First-principles data

## monoclinic C5H8N4O4 (Cc, monoclinic), at 2 GPa
rVV10 results
directionally averaged hole effective mass (harmonic mean): 2.711 m_0

## tetragonal VCu8 (I4/mmm, tetragonal)
HSE06 results
remark: not the ground state
net magnetization: 0.34 μB per atom